DFT results

Si(100)-(2×1), with one H on each dimer atom, etch step (*Si)2(*SiH)SiH + H2(g) → (*Si)2SiH2 + *SiH2 (H2 breaking the Si-Si dimer bond), 1.18 nm² cell; transition-state theory on HSE06-D3(BJ)//r²SCAN+rVV10 (remark: r2SCAN+rVV10 missed its lab check on barriers); log10 of the rate per vacant site in s⁻¹ for barrier crossing from the gas phase, 1 Torr and 25 °C -36.4; log10 of the rate per vacant site in s⁻¹ for barrier crossing from the gas phase, 1 Torr and 250 °C -18.8; log10 of the rate per vacant site in s⁻¹ for barrier crossing from the gas phase, 1 Torr and 600 °C -9.3
hydroxylated (101) surface of α-cristobalite SiO2, 4.9 OH nm⁻², all single silanols, reaction O-Hf(MeCp)2(OMe)* + H2O → O-Hf(MeCp)2(OH)* + MeOH (co-reactant's ligand exchange; following O-H* + Hf(MeCp)2Me(OMe) → O-Hf(MeCp)2(OMe)* + CH4; the grafted Hf is bonded to one O of the surface), cell cross-section 1.63 nm² parallel to the surface; transition-state theory on ωB97M-V//r²SCAN+rVV10 (remark: r2SCAN+rVV10 missed its lab check on barriers; a higher saddle may lie on the way); log₁₀ of the rate of crossing the barrier from the gas, per free site, in s⁻¹, at p = 1 Torr and T = 100 °C -9.1; log₁₀ of the rate of crossing the barrier from the gas, per free site, in s⁻¹, at p = 1 Torr and T = 200 °C -7.0; log₁₀ of the rate of crossing the barrier from the gas, per free site, in s⁻¹, at p = 1 Torr and T = 300 °C -5.6; log₁₀ of the rate of crossing the barrier from the gas, per free site, in s⁻¹, at p = 1 Torr and T = 400 °C -4.6; log10 of the rate constant in s⁻¹ from the adsorbed state at 100 °C -6.5; log10 of the rate constant in s⁻¹ from the adsorbed state at 200 °C -2.7
otherwise H-covered Si(110), reaction Si2H6(g) → Si2H5* + H* (dissociative adsorption; Si2H5 goes to the Ge atom and H to the Si atom) at two bonded surface atoms (bare Si and bare Ge), 1.25 nm² cell; transition-state theory on HSE06-D3(BJ)//r²SCAN+rVV10 with a ωB97M-V cluster correction (remark: r2SCAN+rVV10 missed its lab check on barriers); log₁₀ of the rate of crossing the barrier from the gas, per free site, in s⁻¹, at p = 1 Torr and T = 400 °C 1.3; log₁₀ of the rate of crossing the barrier from the gas, per free site, in s⁻¹, at p = 1 Torr and T = 600 °C 1.4; log₁₀ of the rate of crossing the barrier from the gas, per free site, in s⁻¹, at p = 1 Torr and T = 800 °C 1.5; log₁₀ of the rate of crossing the barrier from the gas, per free site, in s⁻¹, at p = 1 Torr and T = 1000 °C 1.6; log10 of the rate constant in s⁻¹ from the adsorbed state at 400 °C 8.5; log10 of the rate constant in s⁻¹ from the adsorbed state at 600 °C 9.4